Q: What does r²SCAN+rVV10 give for orthorhombic Ag3Sn (100) on monoclinic BaBiO3 (001) (remark: this method failed a lab check: work of separation)?
A: The work of separation is 0.76 J m⁻².

Task: estimate the r2SCAN result for PtTe on AlN(0001).
Answer: interface energy 1.78 J m⁻²

Q: What does r²SCAN+rVV10 give for tetragonal Ti5Se4 (100) on cubic Sc2O3 (110)?
A: The shortest nearest-neighbor distance across the interface is 1.98 angstrom and the interface dipole is 1.10 eV.

Task: estimate the r²SCAN+rVV10 result for monoclinic HfSe3 (001) on orthorhombic BaCO3 (101).
Answer: work of separation 0.26 J m⁻², shortest nearest-neighbor distance across the interface 3.30 angstrom and interface dipole 0.14 eV

Task: estimate the r²SCAN+rVV10 result for Fd-3m C(100) on P63mc MoN(10-10) (remark: an idealized interface; this method failed its lab check).
Answer: frozen-ion inverse interfacial capacitance -0.7 m²/F and clamped-ion equivalent oxide thickness change ΔEOT -0.3 angstrom

Q: What does r²SCAN+rVV10 with HSE06 band edges give for a tetragonal BaSrTi2O6 (100) [perovskite (110)]/half-Heusler DyNiSb (110) heterostructure (remark: 4f levels left out)?
A: The valence band step from DyNiSb to BaSrTi2O6 is -3.11 eV and the conduction band step from DyNiSb to BaSrTi2O6 is -0.24 eV.

Task: estimate the r²SCAN+rVV10 with HSE06 band edges result for monolayer TiS3 on Hf(0001) (remark: the sheet didn't stay whole; this method failed a lab check: a barrier's change between two contacts, against spectra).
Answer: Schottky barrier to the conduction band -0.115 eV and Schottky barrier to the valence band 1.23 eV

Task: estimate the HSE06+SOC result for the In0.9375Ga0.0625As0.375Sb0.625/Ga0.4375In0.5625Sb heterojunction (substrate: Ga0.4375In0.5625Sb(001)) (remark: a layer has next to no gap).
Answer: conduction band step from In0.9375Ga0.0625As0.375Sb0.625 to Ga0.4375In0.5625Sb 0.336 eV, valence band step from Ga0.4375In0.5625Sb to In0.9375Ga0.0625As0.375Sb0.625 -0.146 eV, calculated band gap of In0.9375Ga0.0625As0.375Sb0.625 -0.015 eV and calculated band gap of Ga0.4375In0.5625Sb 0.174 eV